Computed values

At the r2SCAN level, Sn₄Pt₂Y₃ (space group #12) shows a worst-axis ρ0λ of 44.2 ×10⁻¹⁶ Ω m².
According to r2SCAN, V2AuSn (space group I4/mmm) has a worst-axis ρ0λ of 21.0 ×10⁻¹⁶ Ω m².
At the r2SCAN level, Al₅AuTi₆ (space group #10) shows a worst-axis ρ0λ of 29.2 ×10⁻¹⁶ Ω m².
According to r2SCAN, CuIrScSi₂ (space group #119) has a worst-axis ρ0λ of 15.6 ×10⁻¹⁶ Ω m².
At the r2SCAN level, Ba3Pd2Zn9 (space group Immm) shows a worst-axis ρ0λ of 27.6 ×10⁻¹⁶ Ω m².
At the r2SCAN level, Al₂Mn (space group #63) shows a worst-axis ρ0λ of 38.0 ×10⁻¹⁶ Ω m².
According to r2SCAN, Zn₆Cu₂Rh (space group #12) has a worst-axis ρ0λ of 14.0 ×10⁻¹⁶ Ω m².
According to r2SCAN, NbTi₂C₂ (space group #15) has a worst-axis ρ0λ of 18.4 ×10⁻¹⁶ Ω m².
At the r²SCAN+rVV10 level, BiSn₃In (space group #62) shows a worst-axis ρ0λ of 18.5 ×10⁻¹⁶ Ω m².
At the r2SCAN level, ReHoB₄ (space group #55) shows a worst-axis ρ0λ of 44.0 ×10⁻¹⁶ Ω m².
According to r2SCAN, Zn₈CaLi₃ (space group #156) has a worst-axis ρ0λ of 19.5 ×10⁻¹⁶ Ω m².
According to r²SCAN+rVV10, Cu₄Sr₃Ba (space group #156) has a worst-axis ρ0λ of 26.9 ×10⁻¹⁶ Ω m².